compound & symmetry & case & theory & energy of substitution [eV] \\
\hline
triclinic ordered ZrSnS1.5Se2.5 & P1 & As_Se center (site 4 of 5), substituted fraction x = 1/10 & PET-MAD-S 1.6+D3(BJ) (machine-learned potential) & 1.84 \\
monoclinic ZnN2H4Se & P2_1 & Cu_Zn center, substituted fraction x = 1/4 & GGA-PBEsol & 1.70 \\